Calculated properties

amorphous InGaZnO4 of low density (4.75 g/cm³), O atom (bonded to 2 In and 1 Ga; 3.21 Å from the defect) at an O vacancy (charge +2; the missing O was bonded to 2 In and 1 Ga; nearest metals Ga at 2.0 Å, In at 2.4 Å, Zn at 2.8 Å, Ga at 2.8 Å and In at 2.8 Å)
functional: HSE06 on r²SCAN geometries
remark: such values missed their lab check; a learned potential made the glass; includes a lasting rearrangement of the glass
quadrupole coupling C_Q of ¹⁷O: 5.84 MHz

BCl3 on bare beta-Mo2N(001), coverage 0.69 × 10¹⁴ cm⁻², molecular state
functional: rev-vdW-DF2
remark: the surface is metastable, as it has a lower form; at best metastable, as a reacted form is lower in r2SCAN+rVV10
shortest bond from adsorbate B to surface Mo: 2.25 Å

a 3-atom Ag cluster on Cu(111), lowest form found, unreacted with the surface
functional: RPBE
remark: the same calculation in r2SCAN+rVV10 missed its lab check
binding energy per atom against isolated adatoms (positive if bound): 0.00 eV
energy to detach one atom as an isolated adatom: 0.00 eV
energy per atom relative to the bulk metal: 0.17 eV
binding energy per atom against free atoms (positive if bound): 1.85 eV

Ni3Si5Y2 [Ibam, no. 72], r2SCAN-optimized geometry with lattice parameters c < a < b
functional: r²SCAN + Boltzmann transport with a constant mean free path
remark: this method missed its lab check
ordinary weak-field Hall coefficient at 295 K (negative if electron-like) (field along a): 5.86 ×10⁻¹⁰ m³/C
ordinary weak-field Hall coefficient at 295 K (negative if electron-like) (field along b): 9.84 ×10⁻¹⁰ m³/C
ordinary weak-field Hall coefficient at 295 K (negative if electron-like) (field along c): 11.0 ×10⁻¹⁰ m³/C
ordinary weak-field Hall coefficient at 295 K (negative if electron-like) (averaged over directions): 8.90 ×10⁻¹⁰ m³/C

surface reaction MoCl4* + Zn* ⟶ MoCl3* + ZnCl* on the Mo(110) slab
functional: harmonic transition-state theory on optB88-vdW//rev-vdW-DF2
remark: the same calculation in rev-vdW-DF2 missed its lab check on barriers; only an estimate, as no saddle converged
log10 of the forward rate constant in s⁻¹ (200 °C, per site at unit coverages): 4.7
log10 of the forward rate constant in s⁻¹ (300 °C, per site at unit coverages): 6.3
log10 of the forward rate constant in s⁻¹ (400 °C, per site at unit coverages): 7.4
log10 of the backward rate constant in s⁻¹ (300 °C, per site at unit coverages): 13.1

SiH4 adsorbed on amorphous Al2O3 with 7.2 OH per nm², coverage 0.90 per nm², intact
functional: r²SCAN+rVV10
remark: one small patch, and a learned potential made the glass; the surface is metastable, as it has a lower form; a bond of the surface opens
deformation energy of the surface: 0.00 eV
deformation energy of the adsorbate: 0.02 eV
interaction energy of the deformed adsorbate and surface: -0.48 eV
nonlocal dispersion term of the adsorption energy: -0.19 eV
zero-point energy change on adsorption: 0.06 eV
highest harmonic wavenumber of the adsorbate: 2262 cm-1

Ru [P63/mmc], free-standing 0.64 nm diameter [0001] nanowire, 10 atoms per repeat
functional: PBEsol on rescaled r²SCAN geometries
largest atomic magnetic moment: 0.96 μB
lowest atomic magnetic moment (negative if opposed to the largest): -0.68 μB
net sum of the atomic magnetic moments (per 10-atom cell): 1.29 μB

the Σ37 (750)[001] symmetric tilt grain boundary in bcc Ta
functional: PBEsol + spin-orbit coupling + Landauer transport
remark: the same calculation in r2SCAN missed its lab check
specific resistance: 0.524 fΩ m²
mean electron reflection probability: 48.0 %
Landauer conductance per area: 0.9165 ×10¹⁵ S/m²

gas-phase TS for protolytic formation of SiHI2NHNH2 from SiH2I2 and N2H4 with release of H2, on the singlet surface
functional: ωB97X-D3(BJ)
Si-H distance (breaking bond): 1.82 Å
Si-H Mayer bond order (breaking bond): 0.50
H-N distance (breaking bond): 1.27 Å
H-N Mayer bond order (breaking bond): 0.41
Si-N distance (forming bond): 1.85 Å
Si-N Mayer bond order (forming bond): 0.89

an O vacancy near the interface of amorphous HfO2 on amorphous InGaZnO4, 1.5 Å into the amorphous HfO2 from interface 2, total charge 0, reaction: the O vacancy + H2 → 2 H on its cations
functional: DFT-r2SCAN
remark: one path at one site in one model; not checked against measurements
reverse barrier: 1.03 eV

HCHO(ads) on NbSi2(10-12) with Si termination
functional: RPBE//rev-vdW-DF2
remark: the same calculation in rev-vdW-DF2 missed its lab check on binding energies; the surface itself rearranges
harmonic free energy of adsorption at 10 Pa (200 °C): 0.25 eV
harmonic free energy of adsorption at 10 Pa (300 °C): 0.51 eV
harmonic free energy of adsorption at 10 Pa (400 °C): 0.78 eV

zircon-type HfO4Si, (Cl_O–V_O) defect complex, in the most stable geometry along its diffusion pathway
functional: DFT-PBEsol
remark: a rival form or path lies close; not checked against measurements
relaxation volume (charge +3, Fermi level at the valence band top): 9.8 Å³
relaxation volume (charge +3, Fermi level at the conduction band bottom): 20.7 Å³